First-principles data

PBEsol run on Co(11-20) in P6/mmm, 9.7 Å film finished: mean distance to the nearest neighbour = 2.295 Å, distance between the film's outermost nuclei = 7.840 Å, shortest distance between two atoms = 2.224 Å
PBEsol run on TiTaWAl, (110) film, about 12 Å thick, with Ga for the outermost Al finished: mean distance to the nearest neighbour = 2.691 Å, height between the outermost atoms = 9.638 Å, distance from a replaced site to the nearest atom of the rest of the film = 2.799 Å
HSE06 run on CsAuSe3(001) in C2/c, 14.1 Å film finished: mean distance to the nearest neighbour = 2.629 Å, distance between the film's outermost nuclei = 13.79 Å, shortest distance between two atoms = 2.357 Å
r²SCAN run on Ag3InGa3(0001) in P63/mmc, 11.9 Å film finished: mean distance to the nearest neighbour = 2.722 Å, distance between the film's outermost nuclei = 9.945 Å, shortest distance between two atoms = 2.658 Å
r²SCAN run on Mg2NiAg(110) in P4/mmm, 10.8 Å film finished: mean distance to the nearest neighbour = 2.639 Å, distance between the film's outermost nuclei = 8.891 Å, shortest distance between two atoms = 2.467 Å
HSE06 run on FrLuSe2(11-20) in R-3m, 6.2 Å film finished: mean distance to the nearest neighbour = 2.971 Å, distance between the film's outermost nuclei = 5.423 Å, shortest distance between two atoms = 2.659 Å
r²SCAN run on Sc2AsS(11-20) in R-3m, 5.6 Å film finished: mean distance to the nearest neighbour = 2.590 Å, distance between the film's outermost nuclei = 4.166 Å, shortest distance between two atoms = 2.492 Å
r²SCAN run on CdSnBi2 in I-42d, (110) surface, 7.1 Å film finished: mean distance to the nearest neighbour = 2.892 Å, distance between the film's outermost nuclei = 5.544 Å, shortest distance between two atoms = 2.852 Å
rVV10 run on MgZnBi in C2/m, sheet, 1 layer finished: mean distance to the nearest neighbour = 2.778 Å, height between the outermost atoms = 4.586 Å, lattice constant a = 4.883 Å
r²SCAN run on Mg5La6Ag(100) in Cmmm, 8.2 Å film finished: mean distance to the nearest neighbour = 3.303 Å, distance between the film's outermost nuclei = 5.809 Å, shortest distance between two atoms = 3.055 Å
PBEsol run on CrGa2Sb2(010) in Ibam, 5.8 Å film finished: mean distance to the nearest neighbour = 2.628 Å, distance between the film's outermost nuclei = 3.677 Å, shortest distance between two atoms = 2.563 Å
r²SCAN run on La5YAg4(110) in P4/mmm, 10.6 Å film finished: mean distance to the nearest neighbour = 3.164 Å, distance between the film's outermost nuclei = 8.367 Å, shortest distance between two atoms = 3.097 Å
r2SCAN+D3(BJ) run on TaTe5 in Cmcm, sheet, 1 layer finished: mean distance to the nearest neighbour = 2.834 Å, height between the outermost atoms = 4.803 Å, lattice constant a = 3.794 Å, lattice constant b = 14.00 Å
HSE06+D3 run on Hf4SnS10 in C2/m, sheet, 2 layers finished: mean distance to the nearest neighbour = 2.522 Å, height between the outermost atoms = 9.128 Å, mean spacing of the layers = 6.065 Å
HSE06 run on Mg2Cd3S5(100) in I-4m2, 6.1 Å film finished: mean distance to the nearest neighbour = 2.444 Å, distance between the film's outermost nuclei = 4.396 Å, shortest distance between two atoms = 2.368 Å
HSE06 run on Cd3Zn2S5 in Imm2, (100) surface, 7.9 Å film finished: mean distance to the nearest neighbour = 2.361 Å, distance between the film's outermost nuclei = 6.353 Å, shortest distance between two atoms = 2.269 Å
r²SCAN run on Mg2Pd3Zn in P4/mmm, (110) surface, 4.2 Å film finished: mean distance to the nearest neighbour = 2.658 Å, distance between the film's outermost nuclei = 2.403 Å, shortest distance between two atoms = 2.601 Å
r²SCAN run on CaRhSn2(001) in Cmcm, 7.5 Å film finished: mean distance to the nearest neighbour = 2.713 Å, distance between the film's outermost nuclei = 6.545 Å, shortest distance between two atoms = 2.623 Å
HSE06 run on CaMgGe(100) in Pnma, 11.1 Å film finished: mean distance to the nearest neighbour = 2.854 Å, distance between the film's outermost nuclei = 10.47 Å, shortest distance between two atoms = 2.690 Å
r²SCAN run on TaWO4(100) in Pmn21, 5.5 Å film finished: mean distance to the nearest neighbour = 1.886 Å, distance between the film's outermost nuclei = 4.829 Å, shortest distance between two atoms = 1.826 Å
HSE06 run on Ra2Sn(111) in Fm-3m, 14.7 Å film finished: mean distance to the nearest neighbour = 3.750 Å, distance between the film's outermost nuclei = 12.60 Å, shortest distance between two atoms = 3.742 Å
HSE06 run on Ge2STe(010) in P21/m, 6.0 Å film finished: mean distance to the nearest neighbour = 2.439 Å, distance between the film's outermost nuclei = 4.070 Å, shortest distance between two atoms = 2.174 Å
PBEsol run on Ta8Rh, (110) film, about 14 Å thick, with V for the outermost Ta finished: mean distance to the nearest neighbour = 2.633 Å, height between the outermost atoms = 10.86 Å, distance from a replaced site to the nearest atom of the rest of the film = 2.488 Å
r²SCAN run on LaScNiS3(010) in P21/m, 3.7 Å film finished: mean distance to the nearest neighbour = 2.367 Å, distance between the film's outermost nuclei = 3.045 Å, shortest distance between two atoms = 2.216 Å